First-principles data

* Li2Te2O5 (space group Pbcn): r²SCAN shear modulus 23 GPa, Young's modulus 55 GPa
* Zn3Mo2O9 (space group P21/m): r²SCAN density 4.31 g/cm³, energy above competing phases 8 meV/atom, cohesive energy 4.87 eV/atom
* LiAl3 (space group P63/mmc): r²SCAN density 2.28 g/cm³, energy above competing phases 39 meV/atom, cohesive energy 3.15 eV/atom, states at Fermi level 0.32 per eV per atom
* BaNiC2 (space group P4/mmm): r²SCAN+rVV10 shear modulus 24 GPa, Young's modulus 65 GPa
* CaHf2GeO7 (space group Cmcm): HSEsol computed least direct gap 6.21 eV, computed band gap with spin-orbit coupling 6.06 eV, density 7.93 g/cm³, energy above competing phases -15 meV/atom
* AgAsO3 (space group F-43m): r²SCAN computed band gap 0.00 eV
* B1 PbSe: r²SCAN+rVV10 energy of formation -0.67 eV/atom; vs experiment: formation enthalpy -103 kJ/mol (cubic)
* (SF6)(F2) (space group C2/c), (11-1) surface plane: r²SCAN surface energy 0.02 J/m2
* BeTe (space group F-43m), interstitial H: the study of a defect (r²SCAN+rVV10, against HSE06's band edges) defect's formation energy in mid-gap, under the growth that favours it 1.94 eV
* LaPaO4 (space group I41/amd): PBEsol volume 13.7 Å³/atom
* HfZr2O6 (space group P42/nmc): HSE06 computed least direct gap 5.86 eV
* NaSnP (space group Pnma): r²SCAN+rVV10 density 3.86 g/cm³, energy above competing phases 114 meV/atom, cohesive energy 3.00 eV/atom
* LiY8Cu3P4O8 (space group Aem2): r²SCAN density 5.25 g/cm³, energy above competing phases 35 meV/atom, cohesive energy 6.05 eV/atom
* Ni2HfGa (space group P63/mmc): revTPSS energy of formation -0.63 eV/atom
* Pd3Te2 (space group R32): r²SCAN shear modulus 33 GPa, Young's modulus 88 GPa
* Y2Pd (space group Fd-3m), (331) surface: r²SCAN surface energy 1.12 J/m2